First-principles data

amorphous InGaZnO4 (cooled at 3 K/ps), Zn atom (bonded to 4 O; 3.44 Å from the defect) at an O vacancy (charge 0; the missing O was bonded to 1 In, 1 Ga and 1 Zn; nearest metals Ga at 1.5 Å, Zn at 1.8 Å, In at 1.8 Å, In at 3.4 Å and Zn at 3.4 Å) | HSE06 on r2SCAN geometries (remark: such values missed their lab check; a learned potential made the glass; the sign means little, as η is near 1) | quadrupole coupling C_Q of ⁶⁷Zn 20.7 MHz